Calculated properties

## Hf<sub>3</sub>IrCu<sub>2</sub> (P-3m1)
DFT (r2SCAN) results
electric field gradient V<sub>zz</sub> at Ir: 5.78 ×10²¹ V/m²
Ir quadrupolar asymmetry parameter η<sub>Q</sub>: 0.00
modulus of the iridium nuclear quadrupole coupling e²Qq/h: 114 MHz
Ir NQR frequency ν<sub>NQR</sub> (highest line): 57.0 MHz

## CaZr<sub>2</sub>IrO<sub>8</sub> (Cmmm)
DFT (r2SCAN) results
electric field gradient V<sub>zz</sub> at Ir: 15.3 ×10²¹ V/m²
Ir quadrupolar asymmetry parameter η<sub>Q</sub>: 0.40
modulus of the iridium nuclear quadrupole coupling e²Qq/h: 302 MHz
Ir NQR frequency ν<sub>NQR</sub> (highest line): 155 MHz

## NaAu<sub>2</sub> (Fd-3m)
DFT (r2SCAN) results
electric field gradient V<sub>zz</sub> at Au: -30.0 ×10²¹ V/m²
Au quadrupolar asymmetry parameter η<sub>Q</sub>: 0.00
modulus of the gold nuclear quadrupole coupling e²Qq/h: 397 MHz
Au NQR frequency ν<sub>NQR</sub> (highest line): 198 MHz

## Sc<sub>2</sub>Pt<sub>2</sub>Au (P4/mbm)
DFT (r2SCAN) results
electric field gradient V<sub>zz</sub> at Pt: 22.0 ×10²¹ V/m²
Pt quadrupolar asymmetry parameter η<sub>Q</sub>: 0.14

## Gd6OsO12 (R-3)
DFT (r2SCAN) results
electric field gradient V<sub>zz</sub> at Os: -16.8 ×10²¹ V/m²
Os quadrupolar asymmetry parameter η<sub>Q</sub>: 0.90

## AuIrTe4 (P2/m)
r²SCAN+rVV10 results
electric field gradient V<sub>zz</sub> at Au: 26.5 ×10²¹ V/m²
Au quadrupolar asymmetry parameter η<sub>Q</sub>: 0.26
modulus of the gold nuclear quadrupole coupling e²Qq/h: 350 MHz
Au NQR frequency ν<sub>NQR</sub> (highest line): 177 MHz
electric field gradient V<sub>zz</sub> at Ir: 7.77 ×10²¹ V/m²
Ir quadrupolar asymmetry parameter η<sub>Q</sub>: 0.30

## MnIrS<sub>3</sub> (R-3)
DFT (r2SCAN) results
electric field gradient V<sub>zz</sub> at Ir: 3.75 ×10²¹ V/m²
Ir quadrupolar asymmetry parameter η<sub>Q</sub>: 0.00

## AuRhSe<sub>4</sub> (C2/m)
DFT (r2SCAN) results
electric field gradient V<sub>zz</sub> at Au: -42.5 ×10²¹ V/m²
Au quadrupolar asymmetry parameter η<sub>Q</sub>: 0.04
modulus of the gold nuclear quadrupole coupling e²Qq/h: 562 MHz
Au NQR frequency ν<sub>NQR</sub> (highest line): 281 MHz

## PtAg<sub>2</sub>Au<sub>6</sub> (C2/m)
DFT (r2SCAN) results
electric field gradient V<sub>zz</sub> at Pt: -0.87 ×10²¹ V/m²
Pt quadrupolar asymmetry parameter η<sub>Q</sub>: 0.78

## BaAu(HF<sub>2</sub>)F<sub>4</sub> (P-1)
DFT (r2SCAN) results
electric field gradient V<sub>zz</sub> at Au: -18.1 ×10²¹ V/m²
Au quadrupolar asymmetry parameter η<sub>Q</sub>: 0.52

## CoPtIrO<sub>6</sub> (P-31c)
r²SCAN+U results
electric field gradient V<sub>zz</sub> at Ir: 8.83 ×10²¹ V/m²
Ir quadrupolar asymmetry parameter η<sub>Q</sub>: 0.00

## AuGa (Pnma)
DFT (r2SCAN) results
electric field gradient V<sub>zz</sub> at Au: -9.45 ×10²¹ V/m²
Au quadrupolar asymmetry parameter η<sub>Q</sub>: 0.75
modulus of the gold nuclear quadrupole coupling e²Qq/h: 125 MHz
Au NQR frequency ν<sub>NQR</sub> (highest line): 68.0 MHz